{"formula": "AlN (wurtzite), Y content 33.3% of cation sites", "case": "biaxially strained (-3%) (0001) film, single Al₃₂Y₁₆N₄₈ SQS, coherent polarization reversal through the layered hexagonal phase", "xc": "DFT-LDA", "remark": "the same calculation in r2SCAN+rVV10 missed its lab check; real films switch at far lower fields", "intrinsic coercive field for forward switching, from the steepest slope of the energy path [MV/cm]": 47.5, "theoretical intrinsic coercivity from the steepest slope of the polarization-reversal path, backward [MV/cm]": 46.3}
{"formula": "polar orthorhombic (Pca21) Hf₀.₅Zr₀.₅O₂ with Ca on 6.25% of the cation sites and compensating vacancies on 3.12% of the O sites", "case": "0% biaxially strained (111) film, disorder represented by a single Hf₁₅Zr₁₅Ca₂O₆₂ SQS, concerted polarization flip, polar and spacer layers exchanging roles", "xc": "DFT (PBEsol)", "remark": "the same calculation in r2SCAN+rVV10 missed its lab check; real films switch at far lower fields", "intrinsic coercive field for forward switching, from the steepest slope of the energy path [MV/cm]": 7.8, "theoretical intrinsic coercivity from the steepest slope of the polarization-reversal path, backward [MV/cm]": 3.4}
{"formula": "noncentrosymmetric orthorhombic Pca2₁ polymorph of Hf₀.₅Zr₀.₅O₂", "case": "biaxially strained (0%) (101) film, single Hf₁₆Zr₁₆O₆₄ SQS, coherent polarization reversal, O-crossing path through Pbcm (cation planes traversed)", "xc": "r2SCAN+rVV10", "remark": "this method missed its lab check; real films switch at far lower fields", "intrinsic coercive field for forward switching, from the steepest slope of the energy path [MV/cm]": 16.0, "theoretical intrinsic coercivity from the steepest slope of the polarization-reversal path, backward [MV/cm]": 16.0}
{"formula": "ZnO (wurtzite), Na content 8.33% and Y content 8.33% of cation sites", "case": "zero external stress, single Zn₄₀Na₄Y₄O₄₈ SQS cell, concerted ferroelectric switching via layered hexagonal geometry", "xc": "r2SCAN+rVV10", "remark": "this method missed its lab check; real films switch at far lower fields", "intrinsic coercive field for forward switching, from the steepest slope of the energy path [MV/cm]": 10.6, "theoretical intrinsic coercivity from the steepest slope of the polarization-reversal path, backward [MV/cm]": 10.3}